Computed values

At the DFT-PBE level, the (11-20) surface of TaWMo (P3m1) (11.3 Å film) shows a surface energy γ of 2.90 J m⁻².
At the DFT-PBE level, the (11-20) facet of In2 N1 P1 (P3m1) (thickness t = 5.8 Å) shows a surface energy γ of 0.53 J m⁻².
According to r²SCAN+D4, the (010) facet of Bi1 Sb3 Se2 Te4 (Cm) (thickness t = 4.2 Å) (remark: doubtful: it includes the strain energy of another functional's geometry) has a surface energy γ of 0.25 J m⁻².
According to MACE-MPA-0 (machine-learned potential), the (010) facet of Co1 Ni1 Si2 (Pmc2<sub>1</sub>) (thickness t = 11.5 Å) has a surface energy γ of 2.96 J m⁻².
According to DFT-r2SCAN, the (0001) facet of Ag (R-3m) (thickness t = 7.1 Å) has a surface energy γ of 0.88 J m⁻². In the lab, Ag (Fm-3m) shows a mean surface energy of 1.14 J/m² (crystal-vapour).
At the DFT-PBEsol level, the (11-20) facet of Ba1 Pb1 S1 Se1 (R3m) (thickness t = 9.0 Å) (remark: doubtful: it includes the strain energy of another functional's geometry) shows a surface energy γ of 0.44 J m⁻².
According to PBE+D4, the (110) surface of zinc-blende InP (F-43m) (10.4 Å film) (remark: doubtful: it includes the strain energy of another functional's geometry) has a surface energy γ of 0.82 J m⁻². Experimentally, the (110) surface of InP (F-43m) has a surface energy of 0.86 J/m² (single crystal, (110) face, indentation bend fracture).
At the DFT-PBE level, the (100) surface of VMnP (P4/nmm) (6.9 Å film) (remark: doubtful) shows a surface energy γ of 2.09 J m⁻².
According to MACE-MPA-0 (machine-learned potential), the (001) surface of β-TaNO (P21/c) (5.1 Å film) has a surface energy γ of 1.23 J m⁻².
At the DFT-PBE level, the (101) surface of CoNiSi4 (P4/mmm) (6.2 Å film) (remark: doubtful: it includes the strain energy of another functional's geometry) shows a surface energy γ of 1.28 J m⁻².
At the DFT (LDA) level, the (010) facet of C2 Ge5 Si3 (Cm) (thickness t = 7.3 Å) (remark: doubtful: it includes the strain energy of another functional's geometry) shows a surface energy γ of 1.09 J m⁻².
At the DFT-PBE level, the (010) facet of Nb1 Si2 Ta1 (Amm2) (thickness t = 4.9 Å) shows a surface energy γ of 2.09 J m⁻².
According to PBEsol+D3(BJ), the (100) facet of Ag1 Al1 (P2/m) (thickness t = 13.5 Å) (remark: doubtful: it includes the strain energy of another functional's geometry) has a surface energy γ of 1.61 J m⁻².
According to DFT-PBE, the (0001) facet of δ-Ni<sub>2</sub>Al<sub>3</sub> (thickness t = 4.9 Å) has a surface energy γ of 1.62 J m⁻².
According to rVV10, the (001) facet of In1 N2 Y1 (I4<sub>1</sub>/amd) (thickness t = 4.7 Å) (remark: doubtful: it includes the strain energy of another functional's geometry) has a surface energy γ of 1.11 J m⁻².
According to DFT (LDA), the (11-20) surface of InGaSbAs (P3m1) (6.4 Å film) (remark: doubtful: it includes the strain energy of another functional's geometry) has a surface energy γ of 0.47 J m⁻².
According to PET-MAD-S 1.6 (machine-learned potential), the (010) facet of In1 N5 Sc2 Y2 (Immm) (thickness t = 4.7 Å) has a surface energy γ of 1.10 J m⁻².
According to DFT-PBEsol, the (001) facet of As2 Ba1 Ni2 (C2/m) (thickness t = 11.7 Å) has a surface energy γ of 0.75 J m⁻².
At the DFT-PBE level, the (010) facet of Cd3 Se4 Te1 Zn2 (Cm) (thickness t = 8.6 Å) shows a surface energy γ of 0.24 J m⁻².
According to optB86b-vdW, the (001) surface of TaW2 (Fmmm) (6.8 Å film) (remark: doubtful: it includes the strain energy of another functional's geometry) has a surface energy γ of 3.72 J m⁻².
According to vdW-DF, the (110) facet of As2 Fe2 Li1 Zn1 (Pmma) (thickness t = 5.8 Å) (remark: doubtful: it includes the strain energy of another functional's geometry) has a surface energy γ of 1.12 J m⁻².
According to SevenNet-l3i5 (machine-learned potential), the (100) facet of TiO<sub>2</sub>(B) (thickness t = 17.3 Å) has a surface energy γ of 0.73 J m⁻². Experimentally, TiO2 (rutile, P42/mnm) has a mean surface energy of 2.2 J/m² (surface enthalpy).
At the DFT-PBE level, the (010) facet of Ge1 Si1 Ti2 (P-6m2) (thickness t = 7.0 Å) (remark: doubtful: it includes the strain energy of another functional's geometry) shows a surface energy γ of 1.70 J m⁻².
At the DFT-PBE level, the (11-20) facet of Hf1 N2 Zr1 (P-6m2) (thickness t = 9.5 Å) shows a surface energy γ of 2.44 J m⁻².